First-principles data

trigonal Ti3Zn2Ga (space group P-3m1), in the Sc3Zn2Ga lattice; HSE06 hybrid DFT; computed VBM–CBM gap: 0.00 eV
orthorhombic Mg2GaSi (space group Amm2), under uniaxial strain of -1.5% in the [100] direction; r2SCAN meta-GGA; computed VBM–CBM gap: 0.00 eV
monoclinic Mn2BiS (space group C2/m); HSEsol; computed VBM–CBM gap: 0.00 eV
monoclinic Mg3VO4 (space group P2/c), -3.6% (100) biaxial strain; r2SCAN meta-GGA; computed VBM–CBM gap: 2.54 eV
monoclinic Li3PTeSe3 (space group Cm); M08-SO; computed VBM–CBM gap: 4.49 eV
ZrTaSnS6 (space group P3m1), at 3 GPa; HSE06+D3(BJ); computed VBM–CBM gap: 0.00 eV
WTiSi4 (space group P4/nmm); DFT-LDA; computed VBM–CBM gap: 0.00 eV
cubic NbCo2Cu (space group Fm-3m); SCAN; computed VBM–CBM gap: 0.00 eV
rhombohedral In2Ga2S3Se (space group R3m); HSE06+D3(BJ); computed VBM–CBM gap: 1.69 eV
hexagonal BaBr2, under uniaxial strain of -3% in the [1-100] direction; HSE06 hybrid DFT; computed VBM–CBM gap: 5.04 eV
ZnSnSSe (space group P2/m); r²SCAN-L; computed VBM–CBM gap: 0.00 eV
monoclinic Ba2CuNiO4 (space group C2/m), -3% (001) biaxial strain, out-of-plane dimension fixed; GGA-PBEsol; computed VBM–CBM gap: 0.31 eV